## Ti3WRu4 [R-3m, rhombohedral]
r2SCAN+SOC results
N(E) within ~0.4 eV of E_F: 0.993 states/eV per atom